AlN(10-10), with one F on each top Al and one H on each top N, after adsorbing 2.2 HF per nm², 0.93 nm^2 surface supercell by r2SCAN+rVV10 (remark: a rebuilt layer, which a real surface needn't reach; from a provisional projection) → mean ICOHP for H-N pairs where the added H binds to 1 N -8.73 eV, mean hydrogen–nitrogen bond order (ICOBI) for added hydrogen bound to 1 N 0.85